DFT results

We ran DD-PBE0 on HSE06 geometries on Zr on the Hf site adjacent to a native O interstitial in m-HfO2 (charge +1, spin 1/2, about C1 symmetry, nucleus: Hf with 7 O at 2.05 to 2.26 Å, 3.22 Å from the atom with the most spin) (remark: this charge is never the stable one; the isotropic part lacks core polarization) and found that its isotropic ¹⁷⁷Hf hyperfine coupling a is -5.39 MHz and its axial ¹⁷⁷Hf hyperfine coupling b (A∥ = a + 2b) is 0.39 MHz.